Simulation summary

Q: What does DFT (r2SCAN) give for F4NiSr (space group No. 36)?
A: The density ρ is 4.61 g/cm3, the signed distance to the hull of all other phases (positive above) is 12 meV per atom and the E_coh is 4.90 eV per atom.

Q: What does optB86b-vdW give for NbTe3 (space group No. 63)?
A: The density ρ is 7.49 g/cm3, the signed distance to the hull of all other phases (positive above) is 2 meV per atom and the DOS(E_F) is 0.48 per eV per atom.

Q: What does DFT (r2SCAN) give for CSe3Y4 (space group No. 139)?
A: The density ρ is 5.60 g/cm3, the signed distance to the hull of all other phases (positive above) is 101 meV per atom, the E_coh is 5.61 eV per atom and the DOS(E_F) is 0.34 per eV per atom.

Task: estimate the r2SCAN+rVV10 result for NaCl-type BiPr.
Answer: density ρ 8.38 g/cm3, signed distance to the hull of all other phases (positive above) -239 meV per atom and DOS(E_F) 0.12 per eV per atom

Task: estimate the DFT (r2SCAN) result for V16Si7CO56 (space group R-3).
Answer: density ρ 3.01 g/cm3, signed distance to the hull of all other phases (positive above) 150 meV per atom and E_coh 5.85 eV per atom

Q: What does r2SCAN+rVV10 give for Al4GeSb2Te (space group No. 121)?
A: The density ρ is 4.11 g/cm3, the signed distance to the hull of all other phases (positive above) is 5 meV per atom and the E_coh is 3.62 eV per atom.

Task: estimate the DFT (r2SCAN) result for Al3Ho2 (space group No. 43).
Answer: density ρ 6.19 g/cm3, signed distance to the hull of all other phases (positive above) 55 meV per atom and DOS(E_F) 0.72 per eV per atom

Q: What does DFT (LDA) give for GaTi8N4 (space group I4/m)?
A: The density ρ is 5.44 g/cm3, the signed distance to the hull of all other phases (positive above) is 41 meV per atom and the DOS(E_F) is 0.58 per eV per atom.

Q: What does DFT (r2SCAN) give for Sb2VZr5 (space group No. 140)?
A: The density ρ is 7.16 g/cm3, the signed distance to the hull of all other phases (positive above) is 6 meV per atom, the E_coh is 5.34 eV per atom and the DOS(E_F) is 0.86 per eV per atom.

Q: What does DFT (r2SCAN) give for Ni7Ge4 (space group Imm2)?
A: The density ρ is 8.80 g/cm3, the signed distance to the hull of all other phases (positive above) is 26 meV per atom, the E_coh is 4.60 eV per atom and the DOS(E_F) is 0.52 per eV per atom.

Q: What does DFT (r2SCAN) give for V3C (space group Cmcm) (no spin)?
A: The density ρ is 6.08 g/cm3, the E_coh is 5.75 eV per atom and the DOS(E_F) is 0.533 per eV per atom.

Q: What does DFT (r2SCAN) give for Ge5Mn2Ru (space group No. 118)?
A: The density ρ is 7.93 g/cm3, the signed distance to the hull of all other phases (positive above) is 128 meV per atom, the E_coh is 4.07 eV per atom and the DOS(E_F) is 0.17 per eV per atom.

Task: estimate the DFT (r2SCAN) result for MgPtSr (space group No. 62).
Answer: density ρ 7.09 g/cm3, signed distance to the hull of all other phases (positive above) -34 meV per atom, E_coh 3.86 eV per atom and DOS(E_F) 0.31 per eV per atom

Q: What does r2SCANh give for O48Pb16RuTi15 (space group No. 139)?
A: The density ρ is 8.39 g/cm3 and the signed distance to the hull of all other phases (positive above) is 34 meV per atom.

Q: What does rev-vdW-DF2 give for As3Se2 (space group No. 166)?
A: The density ρ is 5.71 g/cm3, the signed distance to the hull of all other phases (positive above) is 49 meV per atom and the DOS(E_F) is 0.48 per eV per atom.

Experimentally, BO3Sc (R-3c) has a density of 3.45 g/cm³ (calcite type).
Q: What does DFT (r2SCAN) give for calcite-type BO3Sc (space group No. 167)?
A: The density ρ is 3.44 g/cm3, the signed distance to the hull of all other phases (positive above) is -18 meV per atom and the E_coh is 7.02 eV per atom.

Q: What does DFT (r2SCAN) give for Cs2S3Si (space group No. 12)?
A: The density ρ is 3.20 g/cm3, the signed distance to the hull of all other phases (positive above) is -45 meV per atom and the E_coh is 3.82 eV per atom.

Task: estimate the DFT (r2SCAN) result for Be15AlSi16As32 (space group I-4).
Answer: density ρ 4.09 g/cm3, signed distance to the hull of all other phases (positive above) 19 meV per atom, E_coh 3.83 eV per atom and DOS(E_F) 0.11 per eV per atom

Q: What does DFT (r2SCAN) give for CoGeTh (space group No. 129) (NSP calculation)?
A: The density ρ is 10.22 g/cm3, the E_coh is 5.34 eV per atom and the DOS(E_F) is 2.189 per eV per atom.

Q: What does DFT (r2SCAN) give for Ni7Si3 (space group No. 12)?
A: The density ρ is 7.76 g/cm3, the signed distance to the hull of all other phases (positive above) is 32 meV per atom, the E_coh is 5.12 eV per atom and the DOS(E_F) is 0.52 per eV per atom.

Q: What does r2SCANh give for Be7Cd8SnGe16P32 (space group C2) (no spin)?
A: The density ρ is 4.16 g/cm3.

Task: estimate the DFT (r2SCAN) result for CdInPS (space group No. 24).
Answer: density ρ 4.69 g/cm3, signed distance to the hull of all other phases (positive above) 56 meV per atom and E_coh 2.99 eV per atom

Q: What does r2SCAN+rVV10 give for PHSF2 (space group P21/c)?
A: The density ρ is 2.15 g/cm3, the signed distance to the hull of all other phases (positive above) is 15 meV per atom and the E_coh is 3.61 eV per atom.

Task: estimate the DFT (r2SCAN) result for AsCu (space group No. 194).
Answer: density ρ 7.28 g/cm3, signed distance to the hull of all other phases (positive above) 62 meV per atom, E_coh 3.33 eV per atom and DOS(E_F) 0.42 per eV per atom

Task: estimate the r2SCAN+rVV10 result for As3GeTh4 (space group No. 221).
Answer: density ρ 9.36 g/cm3, signed distance to the hull of all other phases (positive above) -3 meV per atom, E_coh 6.28 eV per atom and DOS(E_F) 0.50 per eV per atom

Task: estimate the DFT (r2SCAN) result for RbCu7Sb8F48 (space group Fm-3m) (no spin).
Answer: density ρ 3.59 g/cm3, E_coh 3.63 eV per atom and DOS(E_F) 0.095 per eV per atom

In experiments on Al3BaN20OSi9Sm5 (trigonal), the density is 5.236 g/cm³ (200 K, calculated from lattice parameters).
Task: estimate the DFT (r2SCAN) result for Al3BaN20OSi9Sm5 (space group No. 1).
Answer: density ρ 5.24 g/cm3 and signed distance to the hull of all other phases (positive above) 25 meV per atom

Measurements on F3Mg3N (Pm-3m) find a density of 3.18 g/cm³ (cubic, X-ray density, powder X-ray diffraction).
Q: What does DFT (r2SCAN) give for F3Mg3N (space group No. 221)?
A: The density ρ is 3.21 g/cm3, the signed distance to the hull of all other phases (positive above) is -15 meV per atom and the E_coh is 4.61 eV per atom.

Q: What does DFT (r2SCAN) give for Al2Hf6Pt (space group No. 189)?
A: The density ρ is 12.09 g/cm3, the signed distance to the hull of all other phases (positive above) is -7 meV per atom, the E_coh is 6.19 eV per atom and the DOS(E_F) is 0.70 per eV per atom.

Experiment gives CoF2 (P42/mnm) a density of 4.43 g/cm³.
Q: What does r2SCAN+U give for rutile-type CoF2?
A: The density ρ is 4.59 g/cm3 and the signed distance to the hull of all other phases (positive above) is -343 meV per atom.

Task: estimate the r2SCAN+rVV10 result for BSb4Th5 (space group No. 87).
Answer: density ρ 9.15 g/cm3, signed distance to the hull of all other phases (positive above) 95 meV per atom, E_coh 5.79 eV per atom and DOS(E_F) 0.59 per eV per atom

Task: estimate the r2SCAN+rVV10 result for Sc4GeSe3 (space group I4/mmm).
Answer: density ρ 5.00 g/cm3, signed distance to the hull of all other phases (positive above) -3 meV per atom, E_coh 5.32 eV per atom and DOS(E_F) 0.40 per eV per atom